r2SCAN meta-GGA gives YW₄O₁₂ in I4/mmm a D(E) averaged from about 0.4 eV below to about 0.4 eV above EF of 0.209 states/eV per atom. r²SCAN+rVV10 predicts that a substitutional In impurity at the Ti site in TiSnS₂Se₂ in Imm2 (1 in 6) has a D(E) averaged from about 0.4 eV below to about 0.4 eV above EF of 0.283 states/eV per atom. DFT (PBEsol) predicts that a substitutional Ag impurity at the Mg site in Ca₄MgAu in F4̄3m (1 in 4) has a D(E) averaged from about 0.4 eV below to about 0.4 eV above EF of 0.917 states/eV per atom. r²SCAN+SOC predicts that a substitutional Pb impurity at the Ag site in AgInSn₂ in P4/mmm (1 in 9) has a D(E) averaged from about 0.4 eV below to about 0.4 eV above EF of 0.397 states/eV per atom. DFT (PBEsol) predicts that La2PSe in C2/c has a D(E) averaged from about 0.4 eV below to about 0.4 eV above EF of 0.401 states/eV per atom. HSE06 hybrid DFT predicts that the neutral Au interstitial in tungsten diarsenide in C2/m (36-atom cell) has a D(E) averaged from about 0.4 eV below to about 0.4 eV above EF of 0.267 states/eV per atom. DFT (PBEsol) gives Zr₃Zn₂O in P4₁32 a D(E) averaged from about 0.4 eV below to about 0.4 eV above EF of 0.731 states/eV per atom, a polycrystalline shear modulus in the Voigt-Reuss-Hill approximation of 75.68 GPa, a modulus of elasticity (Hill average) of 192.6 GPa, an elastic constant C11 of 242.4 GPa, an elastic constant C12 of 90.36 GPa and an elastic constant C44 of 75.44 GPa. TASK predicts that a neutral vanadium vacancy (site 2 of 3) in TiV₃C₂P₂ in P3m1 (32-atom cell) has a D(E) averaged from about 0.4 eV below to about 0.4 eV above EF of 0.376 states/eV per atom. LDA (VWN) gives a substitutional La impurity at the Ca site in CaRhAl₅ in P4/mmm (1 in 4) a D(E) averaged from about 0.4 eV below to about 0.4 eV above EF of 0.327 states/eV per atom. HSE06 hybrid DFT predicts that Hf3ZrBi2P2 in P3m1 has a D(E) averaged from about 0.4 eV below to about 0.4 eV above EF of 0.233 states/eV per atom. r²SCAN+SOC predicts that a substitutional Si impurity at the Ga site in Zr₃Ru₄Ga in R3̄m (1 in 4) has a D(E) averaged from about 0.4 eV below to about 0.4 eV above EF of 0.346 states/eV per atom. DFT (PBEsol) gives Ge substituting for Ga in Y2IrGa3 in P63/mmc (1 in 18) a D(E) averaged from about 0.4 eV below to about 0.4 eV above EF of 0.614 states/eV per atom. DFT (PBEsol) predicts that Ba2EuCu6Al3 in C2/m (remark: doubtful) has a D(E) averaged from about 0.4 eV below to about 0.4 eV above EF of 1.026 states/eV per atom. HSE12s gives neutral antisite Zn on the Bi sublattice in CuZnBi in F4̄3m (24-atom cell) a D(E) averaged from about 0.4 eV below to about 0.4 eV above EF of 0.292 states/eV per atom. DFT-LDA predicts that Sn4S3Se3Te2 in Pm has a D(E) averaged from about 0.4 eV below to about 0.4 eV above EF of 0.232 states/eV per atom. HISS gives a substitutional Sn impurity at the In site (next to 1 N) in In₃AlN₂As₂ in Cm (1 in 12) a D(E) averaged from about 0.4 eV below to about 0.4 eV above EF of 0.060 states/eV per atom. HSE06 hybrid DFT predicts that a substitutional Co impurity at the Ni site (site 1 of 4) in MgSc₃Ni₈ in Cm (1 in 24) (remark: doubtful: the cells may be in different spin or electronic states, so their differences needn't come from the stated change) has a D(E) averaged from about 0.4 eV below to about 0.4 eV above EF of 0.436 states/eV per atom. r2SCAN meta-GGA predicts that a substitutional Sc impurity at the Ca site (next to 4 Ca and 12 Pt) in Ca₃Pt₈In in Cm (1 in 9) has a D(E) averaged from about 0.4 eV below to about 0.4 eV above EF of 0.465 states/eV per atom. OFR2 gives a substitutional Sn impurity at the Ni site (site 1 of 2) in BaNi₄O₈ in R3̄m (1 in 8) (remark: doubtful: the cells may differ in a second way, such as a distortion that only some of them made, so their differences needn't come from the stated change) a D(E) averaged from about 0.4 eV below to about 0.4 eV above EF of 0.374 states/eV per atom and a degree of spin polarisation around EF of 74.49 %. BEEF-vdW gives LaFeSi₂ in Cmcm a D(E) averaged from about 0.4 eV below to about 0.4 eV above EF of 0.605 states/eV per atom. HISS gives Ti₆PdBi in Pm3̄ a D(E) averaged from about 0.4 eV below to about 0.4 eV above EF of 0.713 states/eV per atom. HSE06 hybrid DFT predicts that V₂MoMn in P4/mmm has a D(E) averaged from about 0.4 eV below to about 0.4 eV above EF of 0.459 states/eV per atom. DFT (PBEsol) gives Ta substituting for Hf (next to 9 Hf, 1 Mo and 4 Pd) in Hf4MoPd in P4/mmm (1 in 16) a D(E) averaged from about 0.4 eV below to about 0.4 eV above EF of 1.091 states/eV per atom. DFT (PBEsol) gives Mg₄Ag₃In in P4/mmm a D(E) averaged from about 0.4 eV below to about 0.4 eV above EF of 0.272 states/eV per atom.